Sr4IrPt3Si4 (space group I-42m) was studied in r²SCAN (remark: doubtful), where its mixing enthalpy with respect to P4/nmm SrIrSi and P4/nmm SrPtSi equals -2.764 meV/atom.